DFT results

Within r2SCAN with spin-orbit coupling in second variation, CsRuBr6 (space group R-3m) is found to have an orbital magnetic moment of the most magnetic atom (r2SCAN) of 0.083 μB.

Within r2SCAN with spin-orbit coupling in second variation, FeBr3 (space group R-3) is found to have an orbital magnetic moment of the most magnetic atom (r2SCAN) of 0.058 μB.

Within r2SCAN with spin-orbit coupling in second variation, FeMoF6 (space group R-3) is found to have an orbital magnetic moment of the most magnetic atom (r2SCAN) of 0.027 μB.

TaFe2 (space group P6_3/mmc) was studied in r2SCAN with spin-orbit coupling in second variation, where its orbital magnetic moment of the most magnetic atom (r2SCAN) equals 0.074 μB.

Ruddlesden-Popper Sr3Fe2O6 (space group I4/mmm) was studied in r2SCAN with spin-orbit coupling in second variation, where its orbital magnetic moment of the most magnetic atom (r2SCAN) equals 0.015 μB.

Within r2SCAN with spin-orbit coupling in second variation, Fe2Ni2N (space group P4/mmm) is found to have an orbital magnetic moment of the most magnetic atom (r2SCAN) of 0.049 μB.

Within r2SCAN with spin-orbit coupling in second variation, ThMnSi (space group Pnma) is found to have an orbital magnetic moment of the most magnetic atom (r2SCAN) of -0.017 μB.